| crystal | space group | system | theory | result |
|---|---|---|---|---|
| IrNi$_{3}$ (110) | P4/mmm | 5.5 Å film | PBEsol | surface formation energy 2.76 J m⁻² |
| YSc$_{2}$N$_{3}$ | Cmcm | S$_{N}$ (next to 4 Sc and 1 Y), 1 in 18 | r2SCAN | substitution energy 0.99 eV |